SrZnO2(001) [Pnma]/Nb2O5(100) [C2/c]
functional: r²SCAN+rVV10
ideal work of separation: 1.83 J/m²
minimum distance across the interface d_min: 1.93 angstrom
dipole-induced potential shift at the interface: -1.78 eV

Tl(0001) in contact with Ti2N(111)
functional: r²SCAN+rVV10
ideal work of separation: 1.44 J/m²
W_ad (capped at 2γ_metal): 0.94 J/m²
equilibrium wetting angle θ_eq: 0 degrees
interfacial separation: 2.50 angstrom